Calculated properties

Calculations on trigonal PbGe₁₁ (P3m1, No. 156) with RPBE yield a computed band gap of 0.00 eV. Calculations on tetragonal LaC₂ (at 2 GPa) with DFT (PBE) yield a lattice constant a of 3.916 Å, a lattice constant c of 6.543 Å, a density of 5.394 g/cm³, a mean distance to the nearest neighbour of 1.738 Å, a shortest distance from C to its first shell of neighbours of 1.296 Å and a longest distance from C to its first shell of neighbours of 1.296 Å. Experimentally, LaC2 (body-centred tetragonal, I4/mmm) at ambient pressure has a = 3.95, c = 6.585 Å. Experimentally, LaC2 (tetragonal, I4/mmm) at ambient pressure has a density of 5.25 g/cm³. With rev-vdW-DF2, we obtain for hexagonal BN (-4.5% (0001) biaxial strain) an energy relative to the unstrained cell of 137.8 meV/atom and a mean in-plane stress, positive in tension of -60.80 GPa. With MACE-MPA-0 (machine-learned potential), we obtain for tetragonal Ca₂AuGaO₄ (P4/mmm, No. 123) a shear modulus (Hill average) of 33.38 GPa, a Young's modulus (Hill average) of 89.90 GPa, an elastic constant C11 of 214.4 GPa, an elastic constant C12 of 158.0 GPa, an elastic constant C13 of 16.79 GPa and an elastic constant C33 of 143.6 GPa.